Within LAK on r2SCAN geometries, a Zn atom (neighbours O at 1.90, 1.99, 2.04 and 2.04 Å; nearest metal Ga at 2.62 Å; 2.44 Å from the defect) at interstitial H (charge +1; as a hydroxyl; nearest metals Zn at 2.4 Å, Zn at 2.6 Å, Zn at 2.8 Å, Ga at 2.9 Å and In at 3.0 Å) in amorphous InGaZnO_x (In/Ga/Zn molar ratio 1/1/2) (remark: such values missed their lab check; a learned potential made the glass; includes a lasting rearrangement of the glass) is found to have a ⁶⁷Zn NMR quadrupolar coupling parameter C_Q of -20.8 MHz and a quadrupolar asymmetry parameter ηQ of 0.76.
A Zn atom (bonded to 4 O at 1.92 to 1.99 Å) in amorphous Ga-Zn oxide (Ga:Zn = 1:5) (defect-free, quenched sample 5) was studied in r2SCAN with semicore states (remark: such values missed their lab check; a learned potential made the glass), where its ⁶⁷Zn NMR quadrupolar coupling parameter C_Q equals 11.0 MHz.
A Zn atom (neighbours O at 1.92, 1.95 and 2.06 Å; H at 1.59 Å; nearest metal Zn at 2.82 Å; 1.59 Å from the defect) at interstitial H (charge -1; as H on metal; nearest metals Zn at 1.6 Å, Zn at 1.7 Å, Ga at 2.5 Å, Zn at 2.9 Å and Zn at 2.9 Å) in amorphous Ga-Zn mixed oxide with a molar Ga-to-Zn ratio of 1:2 was studied in HSE06 on r2SCAN geometries (remark: such values missed their lab check; a learned potential made the glass; usually not the lowest form at this charge; includes a lasting rearrangement of the glass), where its ⁶⁷Zn NMR quadrupolar coupling parameter C_Q equals -22.4 MHz and its quadrupolar asymmetry parameter ηQ equals 0.46.
Within LAK on r2SCAN geometries, a Zn atom (bonded to 4 O; 2.94 Å from the defect) at interstitial H (charge +1; as a hydroxyl; nearest metals Zn at 2.3 Å, Zn at 2.4 Å, Zn at 2.6 Å, Zn at 2.7 Å and Zn at 2.8 Å) in amorphous In-Zn oxide (In:Zn = 1:5) (remark: such values missed their lab check; a learned potential made the glass; includes a lasting rearrangement of the glass) is found to have a ⁶⁷Zn NMR quadrupolar coupling parameter C_Q of 30.6 MHz.
A Zn atom (bonded to 4 O; 3.63 Å from the defect) at an O vacancy holding one H (charge -1; as H on metal; the missing O was bonded to 1 In and 3 Zn; nearest metals In at 1.7 Å, Zn at 1.9 Å, Zn at 2.0 Å, Zn at 2.2 Å and Zn at 3.1 Å) in amorphous In-Zn oxide (In:Zn = 1:3) was studied in r2SCAN meta-GGA (remark: such values missed their lab check; a learned potential made the glass; it may ionize in a larger cell; metals trap two of the electrons, and in HSE06 such forms are almost never as stable as charge +1; the sign means little, as η is near 1), where its ⁶⁷Zn NMR quadrupolar coupling parameter C_Q equals 20.1 MHz and its quadrupolar asymmetry parameter ηQ equals 0.95.
Within LAK on r2SCAN geometries, a Zn atom (bonded to 4 O; 3.26 Å from the defect) at an O vacancy with one H 2.1 Å away (charge -1; as H on metal; the missing O was bonded to 3 Ga; the metals nearest to the vacant site are Ga at 1.5 Å, Ga at 1.6 Å, Ga at 2.1 Å, Ga at 3.2 Å and Zn at 3.3 Å) in amorphous Ga-Zn oxide (Ga:Zn = 5:1) (remark: such values missed their lab check; a learned potential made the glass; metals trap two of the electrons) is found to have a ⁶⁷Zn NMR quadrupolar coupling parameter C_Q of -13.7 MHz.
A Zn atom (bonded to 4 O and 1 H; to 4 O without the defect; 1.94 Å from the defect) at interstitial H (charge -1; as H on metal; nearest metals Zn at 1.7 Å, Zn at 1.9 Å, In at 2.3 Å, Ga at 2.4 Å and Zn at 3.1 Å) in amorphous In-Ga-Zn oxide (In:Ga:Zn = 5:1:3) was studied in HSE06 on r2SCAN geometries (remark: such values missed their lab check; a learned potential made the glass; usually not the lowest form at this charge), where its ⁶⁷Zn NMR quadrupolar coupling parameter C_Q equals 21.2 MHz.
A Zn atom (bonded to 4 O; 3.92 Å from the defect) at an O vacancy holding one H (charge -1; as H on metal; the missing O was bonded to 3 In and 1 Zn; nearest metals In at 1.7 Å, Zn at 1.7 Å, In at 2.1 Å, In at 2.5 Å and Ga at 3.6 Å) in amorphous InGaZnO4 was studied in r2SCAN meta-GGA (remark: such values missed their lab check; a learned potential made the glass; it may ionize in a larger cell; metals trap two of the electrons, and in HSE06 such forms are almost never as stable as charge +1), where its ⁶⁷Zn NMR quadrupolar coupling parameter C_Q equals 19.4 MHz and its quadrupolar asymmetry parameter ηQ equals 0.80.
A Zn atom (bonded to 4 O at 1.89 to 2.11 Å) in amorphous In-Ga-Zn oxide (In:Ga:Zn = 3:2:1) (defect-free, quenched sample 8) was studied in LAK on r2SCAN geometries (remark: such values missed their lab check; a learned potential made the glass), where its ⁶⁷Zn NMR quadrupolar coupling parameter C_Q equals -27.4 MHz.
Within LAK on r2SCAN geometries, a Zn atom (bonded to 3 O and 1 H; to 3 O without the defect; 1.70 Å from the defect) at interstitial H (charge -1; as H on metal; nearest metals Zn at 1.6 Å, Zn at 1.7 Å, Zn at 2.9 Å, Zn at 3.1 Å and Zn at 3.2 Å) in amorphous InGaZnO_x (In/Ga/Zn molar ratio 1/3/6) (remark: such values missed their lab check; a learned potential made the glass; usually not the lowest form at this charge; includes a lasting rearrangement of the glass) is found to have a ⁶⁷Zn NMR quadrupolar coupling parameter C_Q of -19.9 MHz.
Within HSE06 on r2SCAN geometries, a Zn atom (with a share of the trapped electrons; neighbours O at 1.92, 1.98 and 2.10 Å; nearest metal Zn at 2.39 Å; 1.83 Å from the defect) at an O vacancy (charge 0; the missing O was bonded to 1 In and 3 Zn; nearest metals Zn at 1.7 Å, Zn at 1.8 Å, In at 2.2 Å, Zn at 2.7 Å and In at 3.0 Å) in amorphous In-Zn mixed oxide with a molar In-to-Zn ratio of 1:2 (remark: such values missed their lab check; a learned potential made the glass; it may ionize in a larger cell; includes a lasting rearrangement of the glass) is found to have a ⁶⁷Zn NMR quadrupolar coupling parameter C_Q of 21.5 MHz and a quadrupolar asymmetry parameter ηQ of 0.61.
Within LAK on r2SCAN geometries, a Zn atom (bonded to 4 O; 2.95 Å from the defect) at an O vacancy holding two H (charge +2; as one H on metal and a hydroxyl; the missing O was bonded to 3 In and 1 Zn; nearest metals In at 2.1 Å, In at 2.1 Å, Zn at 2.5 Å, In at 2.6 Å and Zn at 3.2 Å) in amorphous In-Ga-Zn oxide (In:Ga:Zn = 2:1:3) (remark: such values missed their lab check; a learned potential made the glass) is found to have a ⁶⁷Zn NMR quadrupolar coupling parameter C_Q of 39.9 MHz.
A Zn atom (bonded to 4 O at 1.94 to 2.03 Å) in amorphous InGaZnO_x (In/Ga/Zn molar ratio 10/1/1) (defect-free, melt-quenched sample 5) was studied in r2SCAN with semicore states (remark: such values missed their lab check; a learned potential made the glass), where its ⁶⁷Zn NMR quadrupolar coupling parameter C_Q equals 19.9 MHz.
A Zn atom (bonded to 5 O at 1.92 to 2.36 Å) in amorphous Ga-Zn mixed oxide with a molar Ga-to-Zn ratio of 1:1 (defect-free, melt-quenched sample 4) was studied in r2SCAN with semicore states (remark: such values missed their lab check; a learned potential made the glass), where its ⁶⁷Zn NMR quadrupolar coupling parameter C_Q equals 16.5 MHz.
A Zn atom (neighbours O at 1.99, 2.01 and 2.12 Å; H at 1.87 Å; nearest metal Zn at 2.64 Å; 1.87 Å from the defect) at an O vacancy with one H 2.1 Å away (charge -1; as H on metal; the missing O was bonded to 2 In and 2 Zn; the metals nearest to the vacant site are In at 1.4 Å, Zn at 2.2 Å, Zn at 2.6 Å, Zn at 2.7 Å and In at 2.7 Å) in amorphous InGaZnO_x (In/Ga/Zn molar ratio 5/1/6) was studied in r2SCAN meta-GGA (remark: such values missed their lab check; a learned potential made the glass; the structure isn't a minimum in HSE06; it may ionize in a larger cell; metals trap two of the electrons, and in HSE06 such forms are almost never as stable as charge +1), where its ⁶⁷Zn NMR quadrupolar coupling parameter C_Q equals -18.0 MHz and its quadrupolar asymmetry parameter ηQ equals 0.36.
Within r2SCAN meta-GGA, a Zn atom (bonded to 5 O; to 4 O without the defect; 3.32 Å from the defect) at interstitial H (charge -1; as a hydroxyl; nearest metals In at 2.7 Å, In at 2.7 Å, In at 2.9 Å, In at 3.3 Å and In at 3.3 Å) in amorphous In-Zn oxide (In:Zn = 5:1) (remark: such values missed their lab check; a learned potential made the glass; metals trap two of the electrons, and in HSE06 such forms are almost never as stable as charge +1; includes a lasting rearrangement of the glass) is found to have a ⁶⁷Zn NMR quadrupolar coupling parameter C_Q of 13.6 MHz and a quadrupolar asymmetry parameter ηQ of 0.71.
Within LAK on r2SCAN geometries, a Zn atom (bonded to 4 O; 3.69 Å from the defect) at an O vacancy (charge +2; the missing O was bonded to 2 Ga and 2 Zn; nearest metals Ga at 2.1 Å, Zn at 2.2 Å, Ga at 2.4 Å, Ga at 3.5 Å and Zn at 3.5 Å) in amorphous Ga-Zn oxide (Ga:Zn = 2:1) (remark: such values missed their lab check; a learned potential made the glass; includes a lasting rearrangement of the glass) is found to have a ⁶⁷Zn NMR quadrupolar coupling parameter C_Q of 14.7 MHz.
A Zn atom (bonded to 4 O; 3.27 Å from the defect) at interstitial H (charge -1; as a hydroxyl; nearest metals Zn at 2.5 Å, Ga at 2.5 Å, Ga at 2.6 Å, Zn at 2.9 Å and Ga at 3.1 Å) in amorphous InGaZnO_x (In/Ga/Zn molar ratio 1/2/1) was studied in HSE06 on r2SCAN geometries (remark: such values missed their lab check; a learned potential made the glass; it may ionize in a larger cell; metals trap two of the electrons, and in HSE06 such forms are almost never as stable as charge +1; includes a lasting rearrangement of the glass), where its ⁶⁷Zn NMR quadrupolar coupling parameter C_Q equals 17.6 MHz.
A Zn atom (bonded to 4 O; 3.44 Å from the defect) at an O vacancy (charge 0; the missing O was bonded to 3 In; nearest metals In at 1.7 Å, In at 2.1 Å, In at 2.5 Å, In at 3.1 Å and In at 3.1 Å) in amorphous InGaZnO_x (In/Ga/Zn molar ratio 4/1/1) was studied in LAK on r2SCAN geometries (remark: such values missed their lab check; a learned potential made the glass; it may ionize in a larger cell), where its ⁶⁷Zn NMR quadrupolar coupling parameter C_Q equals -23.8 MHz.
A Zn atom (bonded to 4 O; 3.79 Å from the defect) at an O vacancy (charge +2; the missing O was bonded to 1 In, 1 Ga and 2 Zn; nearest metals Ga at 2.0 Å, Zn at 2.1 Å, Zn at 2.5 Å, In at 2.7 Å and Ga at 3.5 Å) in amorphous InGaZnO_x (In/Ga/Zn molar ratio 1/3/2) was studied in HSE06 on r2SCAN geometries (remark: such values missed their lab check; a learned potential made the glass; includes a lasting rearrangement of the glass), where its ⁶⁷Zn NMR quadrupolar coupling parameter C_Q equals 20.7 MHz.
Within r2SCAN meta-GGA, a Zn atom (bonded to 5 O; 3.73 Å from the defect) at an O vacancy (charge +2; the missing O was bonded to 1 In, 1 Ga and 1 Zn; nearest metals Ga at 2.4 Å, Zn at 2.6 Å, In at 2.6 Å, Ga at 2.8 Å and Ga at 2.9 Å) in amorphous InGaZnO_x (In/Ga/Zn molar ratio 1/4/1) (remark: such values missed their lab check; a learned potential made the glass) is found to have a ⁶⁷Zn NMR quadrupolar coupling parameter C_Q of -22.2 MHz and a quadrupolar asymmetry parameter ηQ of 0.40.
Within HSE06 on r2SCAN geometries, a Zn atom (bonded to 5 O; to 4 O without the defect; 3.43 Å from the defect) at an O vacancy with one H 2.9 Å away (charge -1; as H on metal; the missing O was bonded to 2 In and 2 Ga; the metals nearest to the vacant site are Zn at 0.9 Å, In at 2.2 Å, In at 2.4 Å, Ga at 2.6 Å and Zn at 3.4 Å) in amorphous In-Ga-Zn oxide (In:Ga:Zn = 2:3:1) (remark: such values missed their lab check; a learned potential made the glass; metals trap two of the electrons, and in HSE06 such forms are almost never as stable as charge +1) is found to have a ⁶⁷Zn NMR quadrupolar coupling parameter C_Q of -24.2 MHz.